| Compound | Case | Functional | Remark | Nitrogen–oxygen bond distance in the defect center [angstrom] |
|---|---|---|---|---|
| baddeleyite-type HfO₂ | Ti replacing Hf adjacent to a N interstitial defect, defect charge -1, O site with CN = 3, C1 point symmetry | PBEsol at r²SCAN's lattice | the structure may be metastable in r2SCAN | 1.445 |